Computed values

Within r2SCAN+rVV10, FePdSb₆ (Pn3̄) is found to have an average volume per atom of 24.4 Å³ per atom.
Within r2SCAN+U, Mg₇MnMo₁₆O₃₂ (I4̄2m) is found to have a magnetic moment per atom of 0.09 μB/atom.
Within DFT-r2SCAN, Ag₈Al₃ (C2/m) is found to have an average volume per atom of 16.6 Å³ per atom.
YFe₂Ge₂ (I4/mmm) was studied in DFT-r2SCAN, where its maximum local magnetic moment equals 2.76 μB, its net magnetization equals 0.74 T, its Fermi-level spin polarization magnitude equals 4 % and its energetic preference for ferromagnetism over the lowest-lying alternative ordering equals 32 meV per magnetic atom.